First-principles data

## β-quartz silicon dioxide
optB86b-vdW results
remark: doubtful: it includes the strain energy of another functional's geometry
energy relative to the I41/amd phase: -54.30 meV/atom